First-principles data

At the PBE level, Au3Br2I (I4/mmm, #139) shows a N(E) within ~0.2 eV of E_F of 0.394 states/eV per atom.
According to PBE, HgSbSe2 (R-3m, #166) has a N(E) within ~0.2 eV of E_F of 0.514 states/eV per atom and an average v_F of 6.711 10⁵ m/s.
At the r²SCAN level, FeMoPPb (Pm, #6) shows a N(E) within ~0.2 eV of E_F of 0.669 states/eV per atom, a spin polarisation near the Fermi level of -18.29 % and a largest local magnetic moment (spin contribution) of 1.871 Bohr magnetons.
According to LDA, AgBiPI (Pm, #6) (at 1.5 gigapascals) (remark: doubtful) has a N(E) within ~0.2 eV of E_F of 0.279 states/eV per atom.
At the PBEsol level, ZrCuSi2 (P4/nmm, #129) shows a N(E) within ~0.2 eV of E_F of 0.404 states/eV per atom.
At the PBEsol level, Zr2SnC MAX phase shows a N(E) within ~0.2 eV of E_F of 0.400 states/eV per atom.
According to PBEsol, NbMnSi (P-62m, #189) has a N(E) within ~0.2 eV of E_F of 0.682 states/eV per atom, a spin polarisation near the Fermi level of 41.68 % and a largest local magnetic moment (spin contribution) of 0.694 Bohr magnetons.
At the LDA level, SnHgTiTe4 (R3m, #160) shows a N(E) within ~0.2 eV of E_F of 0.599 states/eV per atom, a spin polarisation near the Fermi level of 37.00 % and a largest local magnetic moment (spin contribution) of 0.337 Bohr magnetons.
According to PBE+D3(BJ), AuAlPCl (R3m, #160) has a N(E) within ~0.2 eV of E_F of 0.247 states/eV per atom and an average v_F of 4.512 10⁵ m/s.
According to LDA, Nb2W2Mo (C2/m) (-3% biaxial strain in the (001) plane) has a N(E) within ~0.2 eV of E_F of 0.493 states/eV per atom, a strain energy per atom of 32.53 meV per atom and a mean in-plane normal stress in the tension-positive convention of -11.04 GPa.
At the PBEsol level, VRh3 (Pm-3m) (+0.8% uniaxial strain along [001]) shows a N(E) within ~0.2 eV of E_F of 0.607 states/eV per atom, an average v_F of 4.750 10⁵ m/s, a strain energy per atom of 0.868 meV per atom and a σ (uniaxial, tension positive) of 2.719 GPa.
According to LDA, SnPtSe4 (P-3m1, #164) (-1% (0001) biaxial strain) has a N(E) within ~0.2 eV of E_F of 0.161 states/eV per atom.
According to r²SCAN, a two-dimensional (2D) nanosheet of ZrSnSe4 (both in-plane lattice constants changed by -1.2%) has a N(E) within ~0.2 eV of E_F of 0.122 states/eV per atom, a strain energy per atom of 3.003 meV per atom and an average in-plane stress (tensile positive) of -0.962 N/m.
At the PBEsol level, Zr2Ta3C5 (R-3m) (-1.2% biaxial strain in the (0001) plane) shows a N(E) within ~0.2 eV of E_F of 0.272 states/eV per atom, a strain energy per atom of 6.485 meV per atom and a mean in-plane normal stress in the tension-positive convention of -7.466 GPa.
At the WC level, La2RuFeSi2 (P-4m2, #115) shows a N(E) within ~0.2 eV of E_F of 0.812 states/eV per atom.
According to r²SCAN, Ni3Fe5 (Cmm2, #35) (at 12 gigapascals) has a N(E) within ~0.2 eV of E_F of 0.654 states/eV per atom, a spin polarisation near the Fermi level of -55.09 % and a largest local magnetic moment (spin contribution) of 2.783 Bohr magnetons.
According to PBEsol, Ta2NbC3 (Immm) (-1.2% uniaxial strain along [100]) has a N(E) within ~0.2 eV of E_F of 0.311 states/eV per atom, a strain energy per atom of 2.584 meV per atom and a σ (uniaxial, tension positive) of -6.269 GPa.
According to PBEsol, SrHg (Pm-3m, #221) has a N(E) within ~0.2 eV of E_F of 0.621 states/eV per atom and an average v_F of 6.390 10⁵ m/s.
According to r²SCAN, Ta3Ge4Si2 (C222, #21) (-2% uniaxial strain parallel to [001]) has a N(E) within ~0.2 eV of E_F of 0.334 states/eV per atom, a strain energy per atom of 8.859 meV per atom and a σ (uniaxial, tension positive) of -9.167 GPa.
According to PW91, HgBa2CuO4 (P4/mmm, #123) has a N(E) within ~0.2 eV of E_F of 0.089 states/eV per atom.
At the PBE level, Nb (Im-3m, #229) shows a N(E) within ~0.2 eV of E_F of 1.545 states/eV per atom, an average v_F of 5.512 10⁵ m/s and a ΔE (vs. P6/mmm phase) of -200.7 meV per atom.
At the r²SCAN level, Ni4SiGe3 (Pm, #6) (+3% biaxial (001) strain at constant perpendicular cell length) shows a N(E) within ~0.2 eV of E_F of 0.305 states/eV per atom.
According to PBEsol, ThAu (Cmcm) (-3% biaxial strain in the (001) plane) has a N(E) within ~0.2 eV of E_F of 1.022 states/eV per atom, an average v_F of 3.273 10⁵ m/s, a strain energy per atom of 18.02 meV per atom and a mean in-plane normal stress in the tension-positive convention of -4.044 GPa.
According to PBEsol, Sc2CuSiN4 (P-6m2) has a N(E) within ~0.2 eV of E_F of 0.472 states/eV per atom.
At the optB86b-vdW level, ThB6 (Pm-3m, #221) (-1.6% (001) biaxial strain) shows a N(E) within ~0.2 eV of E_F of 0.220 states/eV per atom.
According to PBEsol, hcp Re (P63/mmc) has a N(E) within ~0.2 eV of E_F of 0.844 states/eV per atom and an average v_F of 5.558 10⁵ m/s.
At the PBEsol level, ZrVTe8 (P422, #89) (-1% uniaxial strain parallel to [110]) shows a N(E) within ~0.2 eV of E_F of 0.373 states/eV per atom, a spin polarisation near the Fermi level of 15.91 %, a largest local magnetic moment (spin contribution) of 0.636 Bohr magnetons, a strain energy per atom of 0.633 meV per atom and a σ (uniaxial, tension positive) of -0.796 GPa.
At the PBEsol level, Hf2ZrTiSi4 (Pmm2, #25) shows a N(E) within ~0.2 eV of E_F of 0.424 states/eV per atom.
At the PW91 level, MnFe2 (Fmmm, #69) (under +1.5% shear between [001] and [100]) shows a N(E) within ~0.2 eV of E_F of 1.087 states/eV per atom, an average v_F of 3.005 10⁵ m/s, a spin polarisation near the Fermi level of 51.67 %, a largest local magnetic moment (spin contribution) of 2.281 Bohr magnetons, a strain energy per atom of 1.321 meV per atom and a shear stress component of 2.015 GPa.
At the r²SCAN level, PdFe (Pm-3m, #221) (at the lattice parameters of CoFe) shows a N(E) within ~0.2 eV of E_F of 0.943 states/eV per atom, an average v_F of 4.020 10⁵ m/s, a spin polarisation near the Fermi level of -82.65 % and a largest local magnetic moment (spin contribution) of 2.982 Bohr magnetons. As measured, unstrained PdFe (CuAuI type, P4/mmm) has an ordered moment of 2.85 μB (for Fe).
According to revTPSS, Pt2Ge (P63/mmc) (at 6 GPa) has a N(E) within ~0.2 eV of E_F of 0.577 states/eV per atom.
According to PBEsol, Fe2Rh3In (P-3m1, #164) (+1% (11-20) biaxial strain) has a N(E) within ~0.2 eV of E_F of 1.047 states/eV per atom, a spin polarisation near the Fermi level of -79.60 %, a largest local magnetic moment (spin contribution) of 3.154 Bohr magnetons, a strain energy per atom of 2.528 meV per atom and a mean in-plane normal stress in the tension-positive convention of 2.850 GPa.